{"formula": "Co4AlSiO8", "sg": "F-43m", "xc": "DFT-PBE", "density of states within about 0.4 eV of the Fermi level [states/eV per atom]": 0.588, "spin polarisation near the Fermi level [%]": -88.36, "largest spin moment on one atom [μB]": 2.614}
{"formula": "GaBAsSb", "sg": "#156", "xc": "MACE-MPA-0 (machine-learned potential)", "remark": "without LO-TO splitting", "highest zone-center phonon [cm⁻¹]": 486}
{"formula": "Nb2SeS", "sg": "#187", "xc": "r²SCAN+D3(BJ)-ATM", "formation energy [eV per atom]": -0.93}
{"formula": "BiCa4As", "sg": "#107", "xc": "WC", "remark": "doubtful: it includes the strain energy of another functional's geometry", "formation energy [eV per atom]": -0.88}
{"formula": "SiGe5", "sg": "#119", "xc": "Tersoff (force field)", "remark": "without LO-TO splitting", "highest zone-center phonon [cm⁻¹]": 433}
{"formula": "AlTi6Sb", "sg": "#187", "case": "at 7.5 GPa", "xc": "DFT-PBE", "density of states within about 0.2 eV of the Fermi level [states/eV per atom]": 1.004}
{"formula": "PbSiS2F2", "sg": "#31", "xc": "rev-vdW-DF2", "electron effective mass [electron masses]": 1.79}
{"formula": "YGe2SbSe5", "sg": "#156", "xc": "rev-vdW-DF2", "formation energy [eV per atom]": -0.70}
{"formula": "V2NbTaO10", "sg": "#6", "case": "-1.2% biaxial strain in the (100) plane", "xc": "DFT-HSE06", "theoretical band gap [eV]": 3.20}
{"formula": "Zr4GeAlC2", "sg": "#187", "xc": "LAK", "remark": "doubtful: it includes the strain energy of another functional's geometry", "formation energy [eV per atom]": -0.78}
{"formula": "NbWS2Se2", "sg": "P3m1", "xc": "optB88-vdW", "density of states within about 0.2 eV of the Fermi level [states/eV per atom]": 0.477}
{"formula": "Al3PAs2", "sg": "#119", "case": "+3.6% uniaxial strain along [001], other dimensions held", "xc": "GFN1-xTB (tight binding)", "energy relative to the unstrained cell [meV/atom]": 8.029, "uniaxial stress, positive in tension [GPa]": 3.267}
{"formula": "TiSnPb2O6", "sg": "#99", "xc": "DFT-PBE", "volume [Å³ per atom]": 14.7}
{"formula": "In2Ga5AlN8", "sg": "P3m1", "case": "+1.6% biaxial strain in the (0001) plane", "xc": "GFN1-xTB (tight binding)", "volume [Å³ per atom]": 14.2}
{"formula": "VNbTaN3", "sg": "#156", "case": "+2% uniaxial strain along [1-100]", "xc": "DFT-PBE", "theoretical band gap [eV]": 0.00}
{"formula": "WTiN", "sg": "#8", "xc": "DFT (LDA)", "formation energy [eV per atom]": -1.17}